formula & system & theory & remark & result \\
\hline
pair of neutral Be and Au atoms in vacuum & lowest electronic state found, spin-unrestricted & scalar-relativistic r2SCAN & - & ⟨S²⟩ at 0.45 Å 0.76; ⟨S²⟩ at 0.5 Å 0.76; ⟨S²⟩ at 0.6 Å 0.76; ⟨S²⟩ at 0.7 Å 0.76; ⟨S²⟩ at 0.8 Å 0.75; ⟨S²⟩ at 0.9 Å 0.75 \\
low-density a-InGaZnO$_{4}$ (ρ = 5.24 g/cm³) & O atom (bonded to 1 In, 1 Ga and 1 Zn; 3.60 Å from the defect) at interstitial H (charge +1; as a hydroxyl; nearest metals Zn at 2.4 Å, In at 2.6 Å, In at 2.9 Å, In at 3.1 Å and Ga at 3.2 Å) & LAK on r2SCAN geometries & such values missed their lab check; a learned potential made the glass & ¹⁷O quadrupole coupling constant (C_Q) 4.62 MHz \\
reaction cyclo[C(C(C)(CH2))CHCHC(CO)CHCH]* → cyclo[C(C(C)(CH2))CHCHCCHCH]* + CO* on Ru(10-11) & - & optB88-vdW//rev-vdW-DF2 & not checked against measurements & reaction energy E$_{rxn}$, non-interacting separate adsorbates 0.12 eV \\
hydroxylated (101) face of α-cristobalite (SiO$_{2}$) bearing 4.9 Q³ silanols per nm² & etch step (*O)2SiF2 + CH2F2(g) → (*O)SiF3 + *OCH2F (CH2F2 breaking the Si-O back bond; once the site has reacted with 1 HF), 1.63 nm² cell & r2SCAN+rVV10 & - & ΔZPE‡ (relative to the adsorbed state) -0.05 eV; change in zero-point energy from the separated reactants to the transition state -0.03 eV; change in zero-point energy upon adsorption, before reaction 0.02 eV; ZPE correction to the reaction energy (separated reactants → product) 0.07 eV \\
the reaction Co(Cp)* + H* → Co* + CpH* on Al/Co-terminated CoAl(110) & - & harmonic transition-state theory on rev-vdW-DF2 & this method missed its lab check on barriers; the program warned about an electronic state; the saddle is only one stage's, and another may be higher; the barrier may be too low, as DFT didn't follow the whole path; DFT didn't follow the whole path & lg(k$_{rev}$/s⁻¹) at 300 °C, site-normalised, unit coverages 3.9 \\
homogeneous gas reaction in which CuCl oxidatively adds H$_{2}$ to afford CuH$_{2}$Cl & - & ωB97X-D3(BJ) & - & Cu Hirshfeld charge (first reactant) 0.42 e; H–H distance of the second reactant's reacting bond 0.76 angstrom; Mayer bond order for the H-H bond of the second reactant that undergoes reaction 1.00 \\
oxygen vacancy in 4:2:3 amorphous In-Ga-Zn oxide (In:Ga:Zn cation ratio) & 168-atom sample no. 3 & HSE06 hybrid DFT & a learned potential made the glass; not checked against measurements; the RPA puts such levels lower in energy; corrected for the glass's own relaxation & CTL (+2/0) depth from the CBM, most stable site at each charge -0.35 eV \\
Si-I & interstitial magnesium, net spin 0 μB at charge +2 and 1 μB at charge +1 & r2SCAN meta-GGA & depends on the cell's size; such values missed their lab check & reorganization energy in charge state +2, from the optimized geometry of charge state +1 0.00 eV; HR factor, q = +2, starting at the q = +1 geometry 0.14; ħΩ (charge +2, +2/+1 configuration coordinate) 32 meV; reorganization energy in charge state +1, from the optimized geometry of charge state +2 0.00 eV; HR factor, q = +1, starting at the q = +2 geometry 0.13; ħΩ (charge +1, +2/+1 configuration coordinate) 31 meV \\